compound	case	functional	remark	length of the shortest iridium–iridium bond [Å]	d_max(Ir–Ir) [Å]	interatomic distance of the Ir-Si bond (substrate to adsorbate) [Å]
pristine Ir(111)	surface Ir atom (bonded to 9 Ir, and to Si of the adsorbate; 0.1 Å above the adsorbate-free surface's top heavy atom) beside reacted SiMe3Cl (split into C3H9Si (on Ir) and Cl (on Ir)), coverage 0.98 per nm²	r²SCAN+rVV10	other products may be lower	2.69	2.76	2.42